First-principles data

(11-20) LiNbO3-type LiTaO3 surface, slab thickness = 10.3 Å / PBE0@PBE / EA 2.34 eV
(11-20) CdZnO2 surface in P3m1, No. 156, slab thickness = 5.2 Å / PBEsol+D3(BJ) / EA 4.75 eV
(11-20) CdScInO4 surface in R3m, No. 160, slab thickness = 3.5 Å / PBE / EA 4.12 eV
(010) GaAl4AsSb4 surface in P1, No. 1, slab thickness = 6.5 Å / HSE06@PBE / EA 4.62 eV
SnZnS2, two-dimensional crystal / WC (remark: doubtful) / EA 4.42 eV
(100) BaZrGe2 surface in Pmn21, No. 31, slab thickness = 3.9 Å / LDA / EA 2.84 eV
(11-20) Pb3SSeTe surface in P3m1, No. 156, slab thickness = 4.3 Å / r2SCAN / EA 3.15 eV
Cd2AsPO6, two-dimensional crystal / PBE (remark: doubtful) / EA 6.30 eV
AlN, slab model of the (001) surface, about 8 Å thick, with scandium in place of the outermost aluminum / revPBE / EA 1.85 eV
(11-20) GaAlN2 surface in P3m1, No. 156, slab thickness = 4.8 Å / PBE0@PBE / EA 3.23 eV
SnGeSeTe in Pm, sheet, 1 layer / HSE06@PBE (remark: doubtful) / EA 3.11 eV
(100) ZrGeO4 surface in I-4m2, No. 119, slab thickness = 7.7 Å / PBE / EA 3.98 eV